{"compound": "ordered SrHf₀.₅Zr₀.₅O₃", "space_group": "I4/m", "method": "GGA-PBEsol", "formation energy [eV atom⁻¹]": -3.5}